Calculated properties

Formula & Space group & Functional & Average electron effective mass [m₀] \\
\hline
PuCeO5 & C2/c & r²SCAN & 11.00 \\
Ni2In-type strontium fluoride & - & r²SCAN & 0.51 \\
ordered Rb1.5K0.5AgH3 & P-3m1 & r²SCAN & 1.40 \\
C18H8F2S2 & P2_1/c & r2SCAN+rVV10 & 4.70 \\
AgY2F7 & R-3m & r²SCAN & 0.87 \\
BaK2P2O7 & R32 & r²SCAN & 0.54 \\
ordered Rb0.5K0.5N3 & I422 & r²SCAN & 1.20 \\
NiNa6F8 & Fm-3m & r2SCAN+U & 6.30 \\
FeNa4KO4 & Pbca & r2SCAN+U & 0.53 \\
MoTiLiO4 & Cmcm & r2SCAN+U & 3.90 \\
ordered Mg0.25Cd0.75S & P-43m & r2SCAN+rVV10 & 0.21 \\
Tl2Bi2US6 & C2/m & r2SCAN+rVV10 & 6.50 \\
ordered AlSb0.5As0.5 & I-42d & r2SCAN+rVV10 & 0.35 \\
NiNa2H4 & I4/mmm & r²SCAN & 0.59 \\
C8H15B9O2Ru & P2_1 & r2SCAN+rVV10 & 3.60 \\
AgCuCl4 & C2/c & r2SCAN+rVV10 & 2.20 \\
BaGeO3 (barium germanate) & P-1 & r²SCAN & 0.45 \\
C11H14O5 & P2_1 & r2SCAN+rVV10 & 2.10 \\
TlCeC2O6 & C2/c & r2SCAN+U & 38.00 \\
barite-type barium chromate & - & r²SCAN & 9.10 \\
Ti2HgI6 & C2/m & r2SCAN+U+rVV10 & 4.70 \\
Ba2BN2Br & R-3m & r2SCAN+rVV10 & 0.41 \\
NaCeC2O6 & Pmc2_1 & r2SCAN+U & 41.00 \\
PtC4N2H16Cl6 & Immm & r2SCAN+rVV10 & 2.20 \\
VOCl (vanadium(III) oxychloride) & Pmmn & r2SCAN+U+rVV10 & 4.60 \\
Ni2BiSbO6 & R3 & r2SCAN+U & 3.60 \\
LaSrPSe & R3m & r2SCAN+rVV10 & 0.40 \\
KAtF2 & R-3m & r²SCAN & 0.84 \\
Cm2Tc2O7 & Fd-3m & r²SCAN & 2.90 \\
MnCsSbS3 & Cmcm & r2SCAN+rVV10 & 0.20 \\
YPbNaBr6 & P-31c & r2SCAN+rVV10 & 1.00 \\
Cs3Hf2P5S18 & Cc & r2SCAN+rVV10 & 2.50 \\